Calculated properties

Task: estimate the PET-OMAD-S (machine-learned potential) result for neutral tellurium on the selenium site (next to 3 Mo) in trigonal TiMoSe2Te2 (P3m1) (24-atom simulation cell, with respect to the elemental phases) (remark: doubtful: it includes the strain energy of another functional's geometry).
Answer: ΔE_f 0.44 eV

Task: estimate the PBE result for an isolated sheet of tetragonal manganese iron selenide (MnFeSe2) (P-4m2) (N = 2 layers) (remark: doubtful).
Answer: vacuum work function 4.43 eV

Q: What does PBE give for the (001) facet of orthorhombic dimolybdenum carbide (t_film = 5.2 Å)?
A: The E_surf is 2.83 J/m².

Q: What does PBE give for HfZrSi2 (Pmc21)?
A: The volume per atom is 17.4 Å³ per atom.